ferroelectric orthorhombic (Pca2_1) ZrO₂ with 1.56% uncompensated oxygen vacancies (per O site), (111) film at -2% biaxial strain, Zr32O63 cell, lowest unconstrained path found for polarization reversal in 32 formula units; HSE06 on r²SCAN+rVV10 geometries (remark: not checked against measurements; a path that begins at a vacancy wasn't tried); ΔEsw (switching barrier) 29.5 meV per formula unit
polar orthorhombic (Pca21) HfO2 with Ti on 12.5% of the cation sites, (111) film at -2% biaxial strain, one quasi-random Hf28Ti4O64 cell, uniform polarization reversal with oxygen crossing the cation planes, through Pbcm; HSE06 on r²SCAN+rVV10 geometries (remark: not checked against measurements); ΔEsw (switching barrier) 138.1 meV per formula unit
polar orthorhombic (Pca21) Hf0.5Zr0.5O2 with Ga on 12.5% of the cation sites and compensating vacancies on 3.12% of the O sites, (001) film at 0% biaxial strain, one quasi-random Hf14Zr14Ga4O62 cell, lowest unconstrained path found for polarization reversal in 32 formula units; DFT-PBEsol (remark: not checked against measurements); ΔEsw (switching barrier) 62.2 meV per formula unit
polar orthorhombic (Pca21) HfO2 with La on 6.25% of the cation sites and P on 6.25% of the cation sites, stress-free, one quasi-random Hf28La2P2O64 cell, lowest unconstrained path found for polarization reversal in 32 formula units; DFT (LDA) (remark: not checked against measurements; the polar phase is strongly distorted); ΔEsw (switching barrier) 13.4 meV per formula unit
polar orthorhombic (Pca21) ZrO2 with La on 6.25% of the cation sites and compensating vacancies on 1.56% of the O sites, (001) film at -2% biaxial strain, one quasi-random Zr30La2O63 cell, uniform polarization reversal with oxygen crossing the cation planes, through Pbcm; DFT-PBEsol (remark: not checked against measurements); ΔEsw (switching barrier) 118.1 meV per formula unit; ΔE between final and initial polarization states, E_final − E_initial, with dopants kept on their original sites 4.1 meV per formula unit; c-axis spontaneous polarization, half the polarization change on switching 64.7 μC/cm2
wurtzite GaN with Zn on 8.33% of the cation sites and Hf on 8.33% of the cation sites, (0001) film at +2% biaxial strain, one quasi-random Ga40Zn4Hf4N48 cell, lowest unconstrained path found for polarization reversal in 48 formula units; DFT-PBEsol (remark: not checked against measurements; a harder search found a lower structure); ΔEsw (switching barrier) 93.3 meV per formula unit
N-doped Pca2₁ ZrO₂ with N substituting on 3.12% of the anion sublattice and compensating O vacancies on 1.56% of O sites, (111) film at -2% biaxial strain, Zr32O61N2 cell, uniform polarization reversal through the tetragonal structure; HSE06 on r²SCAN+rVV10 geometries (remark: not checked against measurements); ΔEsw (switching barrier) 27.5 meV per formula unit
aluminum- and gadolinium-doped Pca2_1 Hf₀.₅Zr₀.₅O₂ with the two dopants on 3.12% and 3.12% of the cation sites respectively and 1.56% of the O sites vacant for charge compensation, stress-free, one quasi-random Hf15Zr15AlGdO63 cell, uniform polarization reversal through the tetragonal structure; DFT-r2SCAN (remark: not checked against measurements); ΔEsw (switching barrier) 36.9 meV per formula unit; ΔE between final and initial polarization states, E_final − E_initial, with dopants kept on their original sites 12.4 meV per formula unit; c-axis spontaneous polarization, half the polarization change on switching 44.7 μC/cm2
wurtzite GaN alloyed with Lu at 33.3% of the cation sites, (0001) film at +3% biaxial strain, one quasi-random Ga32Lu16N48 cell, uniform polarization reversal through the layered hexagonal structure; DFT (LDA) (remark: not checked against measurements); ΔEsw (switching barrier) 199.3 meV per formula unit; ΔE between final and initial polarization states, E_final − E_initial, with dopants kept on their original sites 1.2 meV per formula unit; c-axis spontaneous polarization, half the polarization change on switching 96.4 μC/cm2
polar orthorhombic (Pca21) HfO2 with La on 6.25% of the cation sites and compensating vacancies on 1.56% of the O sites, (111) film at +3% biaxial strain, one quasi-random Hf30La2O63 cell, uniform polarization reversal with oxygen crossing the cation planes, through Pbcm; DFT (LDA) (remark: not checked against measurements); ΔEsw (switching barrier) 163.5 meV per formula unit; ΔE between final and initial polarization states, E_final − E_initial, with dopants kept on their original sites -3.2 meV per formula unit; c-axis spontaneous polarization, half the polarization change on switching 72.6 μC/cm2
wurtzite BeO alloyed with Mg at 25% of the cation sites, stress-free, one quasi-random Be36Mg12O48 cell, uniform polarization reversal through the layered hexagonal structure; HSE06 on r²SCAN+rVV10 geometries (remark: not checked against measurements); ΔEsw (switching barrier) 228.8 meV per formula unit
polar orthorhombic (Pca21) HfO₂ with Sc on 6.25% of the cation sites and Mo on 3.12% of the cation sites, stress-free, one quasi-random Hf29Sc2MoO64 cell, uniform polarization reversal through the tetragonal structure; DFT (LDA) (remark: not checked against measurements); ΔEsw (switching barrier) 66.2 meV per formula unit; ΔE between final and initial polarization states, E_final − E_initial, with dopants kept on their original sites -2.1 meV per formula unit; c-axis spontaneous polarization, half the polarization change on switching 57.0 μC/cm2